Simulation summary

Within LAK + defect scattering theory, B_Si in TiSi2 (titanium disilicide) (space group Fddd) (with a the shortest axis and c the longest) (remark: not checked against measurements; another form has nearly the same energy) is found to have a direction-averaged residual resistivity per atomic percent in the dilute limit of 1.37 μΩ cm per at.%.
A Ga atom (bonded to 4 O; to 5 O without the defect; 2.14 Å from the defect) at an O vacancy (charge +2; the missing O was bonded to 1 Ga and 3 Zn; nearest metals Ga at 2.1 Å, Zn at 2.2 Å, Zn at 2.3 Å, Zn at 2.7 Å and Zn at 3.2 Å) in amorphous In-Ga-Zn oxide (In:Ga:Zn = 2:1:2) was studied in DFT-r2SCAN (remark: not checked against measurements; a learned potential made the glass; includes a lasting rearrangement of the glass; without the cell's charged background, about 0.2 eV higher per unit of positive charge; with the core hole its sign may differ), where its Ga 1s binding energy shift without final-state effects, relative to the Ga average in the defect-free film equals 0.28 eV and its defect-induced initial-state shift in the Ga 1s binding energy of the same atom equals 0.53 eV.
Within r2SCAN+rVV10, a parallel bilayer of Bi2Se3 on InSe in AbbA BcAbC stacking (sites lettered from the bottom, anions in capitals, strained to a common lattice) (remark: not checked against measurements) is found to have a valence band edge Ev relative to the upper vacuum level (at fractional position 0.12 along the line from Γ to K) of -5.859 eV, a wavefunction weight on layer 1 from the bottom at the valence band edge Ev of 58 %, a wavefunction weight on layer 2 from the bottom at the valence band edge Ev of 42 %, a Γ-valley conduction band edge Ec relative to the vacuum level on the upper side of -4.796 eV, a CBM weight on layer 1 from the bottom of 7 % and a CBM weight on layer 2 from the bottom of 93 %.
Al(CH3)2* on Al–Ni-terminated NiAl(110) with 2.4 preadsorbed Cp groups per nm² (1.64 nm² cell) was studied in rev-vdW-DF2 (remark: the search may have missed a lower arrangement of the layer), where its net Bader charge of the adsorbate equals 0.41 e, its adsorbate-induced work function change equals 0.15 eV and its top harmonic vibrational frequency of the adsorbed species equals 3003 cm⁻¹.
an additional O atom in a-MoN (mean over cells, at the most stable site) was studied in DFT-r2SCAN (remark: a most stable site has a host atom moved to another place, and a lower one may have been missed; a learned potential made the glass), where its distance from O to the nearest host atom equals 2.04 Å and its coordination number of O equals 4.
Ti on Al's site in wurtzite AlN (space group P63mc) (neutral, 1 unpaired electron) was studied in DFT-HSE06, where its minimum principal value of the onsite force-constant tensor Φii of the titanium atom equals 15.5 eV/Å², its intermediate principal on-site spring constant k_mid of titanium equals 21.1 eV/Å² and its maximum principal value of the onsite force-constant tensor Φii of the titanium atom equals 21.1 eV/Å².
An In atom (bonded to 6 O; 3.88 Å from the defect) at an O vacancy (charge +2; the missing O was bonded to 2 In, 1 Ga and 1 Zn; nearest metals In at 2.1 Å, In at 2.3 Å, Ga at 2.4 Å, Zn at 2.9 Å and Ga at 3.3 Å) in a-InGaZnO (In:Ga:Zn = 3:1:2) was studied in HSE06 on r2SCAN geometries (remark: such values missed their lab check, which had only other elements; a learned potential made the glass; includes a lasting rearrangement of the glass), where its quadrupole coupling constant C_Q of ¹¹⁵In equals 236 MHz.
The (F_O + V_O) complex in wurtzite zinc(II) oxide (charge +1, Cs symmetry, atom: the defect's F, with 4 Zn as neighbours) was studied in HSE06 at r2SCAN's lattice, where its highest single-atom vibrational wavenumber with all other atoms frozen equals 265 cm⁻¹.
Within DFT-r2SCAN, the H-S pair (interstitial H and S on Cu's site) in Cu (space group Fm-3m) (108-site supercell) (remark: not checked against measurements) is found to have an E_bind for the most energetically favourable geometry found (positive if bound) of 0.022 eV.
gaseous TaF5(SMe2)⁻ (doublet, anion of: (dimethyl sulfide)pentafluorotantalum) was studied in ωB97X-D3(BJ), where its energy of zero-point vibrations equals 2.381 eV.
the surface dissociation step AlFI2* + * → AlFI* + I* on Al/Co-terminated CoAl(110) was studied in rev-vdW-DF2 (remark: this method missed its lab check; an adsorbate has partly split), where its ETS − EIS, with the adsorbed reactant as initial state equals 0.17 eV.
B_Mo in 2H-molybdenum diselenide (in the growth that favours it most, with chemical potentials relative to the elements of -0.44 eV for B and -2.2 eV for Mo) was studied in r2SCAN+rVV10 with HSE06 band edges (remark: not converged with the cell's size; not checked against measurements), where its E_form at the VBM (q = +1) equals 3.13 eV.
Within DFT-HSE06, a technetium dopant on a gallium site in monoclinic Ga$_{2}$O$_{3}$ (on the Ga site with 6 O neighbours at a mean 2.00 Å, net spin 2 μB at charge +2 and 3 μB at charge +1) (remark: the host also self-traps holes; such energies were too low in their lab check) is found to have a vertical excitation energy from the VBM to the defect level, initial charge state +2 of 1.87 eV.
The reaction BuSH → SBu* + H* (by S-H scission; BuSH = butanethiol) on unpassivated (010)-oriented NiSi (Pnma axes, with b the smallest lattice constant) (1.13 nm² cell) was studied in RPBE//r2SCAN+rVV10 (remark: not checked against measurements; the slab has a lower form), where its reaction energy to the adsorbed products, relative to the separated reactants equals -1.09 eV.
Within DFT-r2SCAN, wurtzite GaN with Dy on 33.3% of the cation sites (stress-free, one quasi-random Ga32Dy16N48 cell) (remark: not checked against measurements) is found to have a kt2 (electromechanical coupling) of 8.6 %.
Al3Sc (scandium trialuminide) (space group Pm-3m) (0.2 at.% excess Sc) was studied in PBEsol + dilute-defect thermodynamics (remark: the same calculation in r2SCAN missed its lab check on diffusion in compounds; no saddle was resolved above the path's highest minimum; the saddle point is unconfirmed), where its total effective activation energy Q for diffusion by Al_i at 300 °C, sum of interstitial formation and migration terms equals 3.66 eV.